First-principles data

[r2SCAN meta-GGA] Ca₃MgS₃O in Amm2: mean distance from S to its 6 nearest neighbours = 2.795 Å
[optB88-vdW] Ni₇Zn₃(100) slab in C2/m, 12.4 Å thick film: density of states within about 0.2 eV of the Fermi level = 1.075 states/eV per atom, spin polarisation near the Fermi level = -38.64 %, largest spin moment on one atom = 0.421 μB
[r2SCAN meta-GGA] Ta₈Pd(100) slab in I4/mmm, 19.3 Å thick film: surface energy = 3.3 J/m²
[rMS-RPBEl] AuSn₃Sb₂ in I4/mmm, In_Sn defect (next to 4 Au and 2 Sb), 1 out of 15: density of states within about 0.4 eV of the Fermi level = 0.469 states/eV per atom
[DFT (PBEsol)] BaIrRhB₂ in I4̄m2: density of states within about 0.4 eV of the Fermi level = 0.271 states/eV per atom
[r2SCAN meta-GGA] ordered Sr₀.₅Ca₂.₅Mg₂ in P4/mmm, Zr_Ca defect (site 2 of 3), 1 out of 20: density of states within about 0.4 eV of the Fermi level = 0.899 states/eV per atom
[r2SCAN meta-GGA] Sc10As3Se3 in P-62m, neutral Se vacancy, 32-atom cell, from the pure elements: defect formation energy = 4.5 eV
[PET-OMAD-S (machine-learned potential)] Mg₃Y₃AuCu₂ in P6̄2m: bulk modulus = 63 GPa